Computed values

*CH2CC → *CHCC + *H over Ru(10-11) by harmonic transition-state theory on rev-vdW-DF2 (remark: this method missed its lab check on barriers) -> log10 of the forward rate coefficient in s⁻¹ at 200 °C 9.4, log10 of the forward rate coefficient in s⁻¹ at 300 °C 10.1, log10 of the forward rate coefficient in s⁻¹ at 400 °C 10.6, log10 of the site-normalized backward rate constant in s⁻¹ at unit coverages, 300 °C 6.6
the reaction PF3* → PF2* + F* on Mo(110) by harmonic transition-state theory on rev-vdW-DF2 (remark: this method missed its lab check on barriers) -> log10 of the forward rate coefficient in s⁻¹ at 200 °C 10.2, log10 of the forward rate coefficient in s⁻¹ at 300 °C 10.7, log10 of the forward rate coefficient in s⁻¹ at 400 °C 11.0, log10 of the site-normalized backward rate constant in s⁻¹ at unit coverages, 300 °C 1.2, log10 of the reactive sticking coefficient at 300 °C 0.0
SiH3OC(CF3)(CHC(CF3)(O))* → SiH2OC(CF3)(CHC(CF3)(O))* + H* on Ir(111) by harmonic transition-state theory on r2SCAN+rVV10//rev-vdW-DF2 (remark: the same calculation in rev-vdW-DF2 missed its lab check on barriers; the path may rise further; it probably has a faster way to split; only an estimate, as no saddle converged) -> log10 of the forward rate coefficient in s⁻¹ at 200 °C 12.2, log10 of the forward rate coefficient in s⁻¹ at 300 °C 12.3, log10 of the forward rate coefficient in s⁻¹ at 400 °C 12.4, log10 of the reactive sticking coefficient at 300 °C -2.9
reaction HCl* → Cl* + H* on Si-terminated tetragonal MoSi2(112) precovered with 4.8 Si per nm², simulation cell of 1.24 nm² in the surface plane by harmonic transition-state theory on r2SCAN+rVV10//rev-vdW-DF2 (remark: the same calculation in rev-vdW-DF2 missed its lab check on clean surfaces' barriers) -> log10 of the forward rate coefficient in s⁻¹ at 200 °C 10.1, log10 of the forward rate coefficient in s⁻¹ at 300 °C 10.4, log10 of the forward rate coefficient in s⁻¹ at 400 °C 10.6, log10 of the reactive sticking coefficient at 300 °C -0.7
loss of one H atom from adsorbed CoH(PF3)2 to the surface, forming Co(PF3)2* and H*, on Si-terminated CoSi2(111) by harmonic transition-state theory on rev-vdW-DF2 (remark: this method missed its lab check on barriers) -> log10 of the forward rate coefficient in s⁻¹ at 200 °C 12.1, log10 of the forward rate coefficient in s⁻¹ at 300 °C 12.3, log10 of the forward rate coefficient in s⁻¹ at 400 °C 12.4, log10 of the site-normalized backward rate constant in s⁻¹ at unit coverages, 300 °C 9.9
reaction CNH* → NH* + C* on N-terminated ε-TaN(10-11) by harmonic transition-state theory on optB88-vdW//rev-vdW-DF2 (remark: the same calculation in rev-vdW-DF2 missed its lab check on barriers) -> log10 of the forward rate coefficient in s⁻¹ at 200 °C -1.0, log10 of the forward rate coefficient in s⁻¹ at 300 °C 1.5, log10 of the forward rate coefficient in s⁻¹ at 400 °C 3.3, log10 of the site-normalized backward rate constant in s⁻¹ at unit coverages, 300 °C -4.5
reaction CH2C(O)CHC(CH)O* + O* → CH2C(O)CHC(C)O* + OH* on the Rh(211) surface by harmonic transition-state theory on optB88-vdW//rev-vdW-DF2 (remark: the same calculation in rev-vdW-DF2 missed its lab check on barriers) -> log₁₀(k_1/s⁻¹), forward step, per site with θ = 1 for each adsorbed reactant, T = 200 °C -1.3, log₁₀(k_1/s⁻¹), forward step, per site with θ = 1 for each adsorbed reactant, T = 300 °C 1.2, log₁₀(k_1/s⁻¹), forward step, per site with θ = 1 for each adsorbed reactant, T = 400 °C 3.0, log10 of the site-normalized backward rate constant in s⁻¹ at unit coverages, 300 °C -2.0
the reaction CHOH* → COH* + H* on Al/Rh-terminated RhAl(110) by harmonic transition-state theory on rev-vdW-DF2 (remark: this method missed its lab check on barriers) -> log10 of the forward rate coefficient in s⁻¹ at 200 °C 7.1, log10 of the forward rate coefficient in s⁻¹ at 300 °C 8.1, log10 of the forward rate coefficient in s⁻¹ at 400 °C 8.9, log10 of the site-normalized backward rate constant in s⁻¹ at unit coverages, 300 °C 4.9
reaction Ti(CH3CH(CH3)O)2(NH2)* → Ti(CH3CH(CH3)O)2(NH)* + H* on N/Ti-terminated TiN(100) by harmonic transition-state theory on rev-vdW-DF2 (remark: this method missed its lab check on barriers) -> log10 of the forward rate coefficient in s⁻¹ at 200 °C 5.2, log10 of the forward rate coefficient in s⁻¹ at 300 °C 6.6, log10 of the forward rate coefficient in s⁻¹ at 400 °C 7.6, log10 of the site-normalized backward rate constant in s⁻¹ at unit coverages, 300 °C 9.0
formation of Ti(CH3)* and CH3* from Ti(CH3)2* on (021)-oriented C49-TiSi2 with silicon termination (axis convention a < c < b) by harmonic transition-state theory on r2SCAN+rVV10//rev-vdW-DF2 (remark: the same calculation in rev-vdW-DF2 missed its lab check on barriers; a bond is so stretched that an adsorbate may be little more than its pieces; the path may not begin at the reactant's pose; DFT didn't follow the whole path) -> log10 of the forward rate coefficient in s⁻¹ at 200 °C 11.2, log10 of the forward rate coefficient in s⁻¹ at 300 °C 11.6, log10 of the forward rate coefficient in s⁻¹ at 400 °C 11.8
breakdown of Co(CH2CHCH2)(CO) already adsorbed on cobalt (0001) into Co(CO)* and CH2CHCH2* by harmonic transition-state theory on RPBE//rev-vdW-DF2 (remark: DFT didn't follow the whole path) -> log10 of the forward rate coefficient in s⁻¹ at 200 °C 4.5, log10 of the forward rate coefficient in s⁻¹ at 300 °C 5.8, log10 of the forward rate coefficient in s⁻¹ at 400 °C 6.8, log10 of the site-normalized backward rate constant in s⁻¹ at unit coverages, 300 °C 8.0
the reaction AlH2(acac)* → AlH2* + acac* on Al-terminated θ-CuAl2(001), acac: acetylacetonate by harmonic transition-state theory on rev-vdW-DF2 (remark: this method missed its lab check on barriers; the surface itself rearranges; DFT didn't follow the whole path) -> log10 of the forward rate coefficient in s⁻¹ at 200 °C 2.9, log10 of the forward rate coefficient in s⁻¹ at 300 °C 4.7, log10 of the forward rate coefficient in s⁻¹ at 400 °C 6.0, log10 of the site-normalized backward rate constant in s⁻¹ at unit coverages, 300 °C 6.2
surface reaction Ti(CH3CH(CH2)CH3)I3(ads) + H(ads) → TiI3(ads) + CH3CH(CH3)CH3(ads) on aluminum-terminated Al3Ti(110) by harmonic transition-state theory on r2SCAN+rVV10//rev-vdW-DF2 (remark: the same calculation in rev-vdW-DF2 missed its lab check on barriers; may include the slab's own magnetism; the path may rise further; only an estimate, as no saddle converged) -> log₁₀(k_1/s⁻¹), forward step, per site with θ = 1 for each adsorbed reactant, T = 200 °C 4.4, log₁₀(k_1/s⁻¹), forward step, per site with θ = 1 for each adsorbed reactant, T = 300 °C 6.0, log₁₀(k_1/s⁻¹), forward step, per site with θ = 1 for each adsorbed reactant, T = 400 °C 7.1